First-principles data

monoclinic (P21/c) HfO2 with Ba on 6.25% of the cation sites and W on 6.25% of the cation sites, stress-free, one quasi-random Hf28Ba2W2O64 cell by r2SCAN+rVV10 (remark: not checked against measurements) -> mean electronic dielectric constant 4.64
polar Pca2₁ HfO$_2$ with cation-site fractions of 6.25% La and 3.12% W, stress-free, one quasi-random Hf29La2WO64 cell by r2SCAN+rVV10 (remark: not checked against measurements) -> mean electronic dielectric constant 4.80